- the gas-phase dissociation Ni(CO)3(PMe3) → Ni(CO)3 + PMe3: ωB97M-V//ωB97X-D3(BJ) (remark: not checked against measurements) BDE at 0 K 1.30 eV
- dissociation of SnCl2(NH3) into SnCl(NH3) and Cl in the gas phase: PBE0-D3(BJ)//ωB97X-D3(BJ) (remark: not checked against measurements) BDE at 0 K 4.13 eV
- the gas-phase dissociation GeBrI3 → GeI3 + Br: B2GP-PLYP-D3(BJ)//ωB97X-D3(BJ) (remark: not checked against measurements) BDE at 0 K 2.93 eV
- dissociation of MoO2I2 into MoOI2 and O in the gas phase: r2SCAN-D4//ωB97X-D3(BJ) (remark: not checked against measurements) BDE at 0 K 6.34 eV
- the gas-phase dissociation InH2(NMe2) → InH(NMe2) + H: r2SCAN-D4//ωB97X-D3(BJ) (remark: not checked against measurements) BDE at 0 K 2.93 eV
- dissociation of InH2(NiPr2) into InH(NiPr2) and H in the gas phase: PBE0-D3(BJ)//ωB97X-D3(BJ) (remark: not checked against measurements) BDE at 0 K 2.90 eV
- gas-phase dissociation AlMe2F → AlMeF + CH3: r2SCAN-D4//ωB97X-D3(BJ) (remark: not checked against measurements) BDE at 0 K 3.28 eV
- gas-phase dissociation GeCl3(NHMe) → GeCl3 + NHMe: r2SCAN-D4//ωB97X-D3(BJ) (remark: not checked against measurements) BDE at 0 K 3.01 eV
- dissociation of CoOCl2 into CoCl2 and O in the gas phase: r2SCAN-D4//ωB97X-D3(BJ) (remark: not checked against measurements) BDE at 0 K 2.88 eV
- dissociation of PtOBr into PtBr and O in the gas phase: r2SCAN-D4//ωB97X-D3(BJ) (remark: not checked against measurements; a ground state's spin is unsure) BDE at 0 K 4.68 eV
- the gas-phase dissociation IrF2Cl2 → IrFCl2 + F: B2GP-PLYP-D3(BJ)//ωB97X-D3(BJ) (remark: not checked against measurements) BDE at 0 K 3.31 eV
- gas-phase dissociation tmeda → (CH3)2NCHCH2N(CH3)2 + H, parent molecule: tetramethylethylenediamine: CCSD(T)//ωB97X-D3(BJ) (remark: not checked against measurements) BDE at 0 K 3.81 eV